Mn7In2O6 [C2/m, #12] | r2SCAN | density: 5.697 g/cm³ | mean distance to the nearest neighbour: 2.123 Å | lattice constant a: 17.89 Å | lattice constant b: 3.100 Å | lattice constant c: 7.742 Å | β of the conventional cell: 105.3 °
Ti7Ni [Im-3m, #229] | r2SCAN | density: 5.103 g/cm³ | mean distance to the nearest neighbour: 2.750 Å | lattice constant a: 6.352 Å | mean distance from the Ti site to its 8 nearest neighbours: 2.750 Å